First-principles data

| formula | space group | system | measured | method | remark | result |
|---|---|---|---|---|---|---|
| tetragonal GaAlNa2Se4 | I-42m | - | - | TM | - | formation enthalpy -1.0 eV per atom |
| orthorhombic Cr2TaN | Cmmm | - | - | PBEsol | - | compression modulus 281 GPa |
| PdGe | P213 | at 5 GPa | - | optB88-vdW | without LO-TO splitting | highest-frequency Γ mode without LO–TO splitting 179 1/cm |
| trigonal SnIn2Rh2 | P-3m1 | - | - | LDA | doubtful: it includes the strain energy of another functional's geometry | formation enthalpy -0.4 eV per atom |
| tetragonal SnSi7 | I-42m | at 1 GPa | - | PET-OMat-S (machine-learned potential) | - | average volume per atom 22 Å3/atom |
| tetragonal LiNaK2S2 | P-4m2 | - | - | LDA | - | average volume per atom 22 Å3/atom |
| orthorhombic Cu2SiS3 | Cmc2_1 | -1% uniaxial strain along [100] | Cu2SiS3 (high-temperature form, Cmc21): a = 3.684, c = 6.004 Å (298 K, on the paper's own axes); unstrained Cu2SiS3 (high-temperature form, Cmc21): density 3.81 g/cm³ | r2SCAN | - | unit-cell edge length a 10.80 Å; b-axis length 6.378 Å; lattice constant c 6.052 Å; crystallographic density Dx 4.005 g/cm3; average distance from each atom to its closest neighbor 2.169 Å; minimum first-shell distance around Si 2.095 Å |
| rhombohedral TlLaSe2 | R-3m | - | - | PBEsol | - | formation enthalpy -1.4 eV per atom |